formula	system	functional	remark	result
amorphous SiO2 surface model (OH coverage = 4.1 nm⁻²)	band of the rock of CH3 bonded to O (4 modes per cell) at the reacting site after the step O-H* + Si(nPr)(OMe)3 → O-Si(nPr)(OMe)2* + MeOH, cell covering 1.5 square nanometres	r2SCAN+rVV10	such values missed their lab check in r2SCAN+rVV10; one small patch, and a learned potential made the glass; the product may have lower forms	harmonic wavenumber of the band's lowest mode 1175 cm-1; harmonic wavenumber of the band's highest mode 1212 cm-1
Si(100)-(2×1) with 0.5 ML OH and 0.5 ML H (one of each on every dimer, OH all on one side of the row)	band of the bend of OH bonded to Si (3 modes per cell) at the reacting site before the step O-H* + HfCl4 → O-HfCl3* + HCl, cell covering 1.2 square nanometres	r2SCAN+rVV10	-	harmonic wavenumber of the band's lowest mode 875 cm-1; harmonic wavenumber of the band's highest mode 909 cm-1; harmonic wavenumber (as seen by a field normal to the surface) 893 cm-1; harmonic wavenumber (as seen by a field parallel to the surface) 901 cm-1
amorphous Si3N4 with 4.3 NH2/nm² and 4.3 NH/nm²	band of the symmetric N-H stretch of NH2 bonded to Si (3 modes per cell), cell covering 1.2 square nanometres	r2SCAN+rVV10	such values missed their lab check in r2SCAN+rVV10; one small patch, and a learned potential made the glass	harmonic wavenumber of the band's lowest mode 3478 cm-1; harmonic wavenumber of the band's highest mode 3504 cm-1
hydroxylated α-Al2O3(0001) slab bearing 15.3 bridging OH per square nanometer of surface	band of the bend of OH bonded to two Al (mixed with the bend of OH bonded to two Al and Hf; the 3rd highest in wavenumber of 4 such; 5 modes per cell) at the reacting site after the step O-H* + O-HfCl3* → (O)2HfCl2* + HCl (earlier: HfCl4 binds at O-H and loses Cl as HCl), cell covering 1.4 square nanometres	r2SCAN+rVV10	such values missed their lab check in r2SCAN+rVV10; the product may have lower forms; less sure, as it couples to atoms that were held	harmonic wavenumber of the band's lowest mode 804 cm-1; harmonic wavenumber of the band's highest mode 858 cm-1; harmonic wavenumber (as seen by a field normal to the surface) 823 cm-1; harmonic wavenumber (as seen by a field parallel to the surface) 829 cm-1